| crystal | symmetry | theory | result | expt. |
|---|---|---|---|---|
| bismuth oxysulfide | #58 | HSE06 | calculated bandgap 1.58 eV | - |
| scandium(III) sulfide | #167 | the RPA on formation and cohesion (on r²SCAN's orbitals) | RPA energy of formation ΔE_f -2.15 eV atom⁻¹; atomisation energy per atom within the random phase approximation (RPA) 5.36 eV atom⁻¹ | Sc2S3 (Fddd): formation enthalpy -1171.5 kJ/mol (298 K), cohesive energy 5.71 eV per atom (heats of formation) |